Computed values

Compound & Symmetry & System & Method & Calculated band gap E_g [eV] \\
\hline
Mg5SSeTe3 & R3m, No. 160 & -0.8% [0001] uniaxial strain & RS-DDH+SOC & 2.74 \\